rubidium strontium tin selenide (Rb₂SrSn₂Se₄) (space group C2/m), (010) face, film 8.4 angstroms in thickness by PBEsol → ionisation energy 4.09 eV